{"compound": "monoclinic PtPd₂Ni₅Ge₈", "space_group": "Pm", "system": "Ru_Pd center (next to 6 Ge, 2 Ni and 2 Pt), 1/4 substitution", "method": "hybrid DFT (HSE06)", "substitution energy [eV]": 0.3}
{"compound": "tetragonal ordered Zr₀.₅Ti₀.₅O₂(100) surface", "space_group": "P4̄2₁m", "system": "7.1 Å thick film", "method": "hybrid DFT (HSE06)", "electron affinity [eV]": 4.3}
{"compound": "Rh4Sn3As", "space_group": "Pm", "system": "Ni substituting for Rh (next to 1 As, 2 Rh and 5 Sn), 1 in 16", "method": "DFT (r2SCAN)", "lattice constant a [Å]": 5.779, "lattice constant b [Å]": 3.745, "lattice constant c [Å]": 6.558, "mean distance from the doped site to its 8 nearest neighbours [Å]": 2.666, "change in volume per atom [%]": -0.501}
{"compound": "β-RbCrCl₃(100) surface", "space_group": "C2/m", "system": "12.0 Å thick film", "method": "hybrid DFT (HSE06)", "remark": "not the ground state", "electron affinity [eV]": 2.0}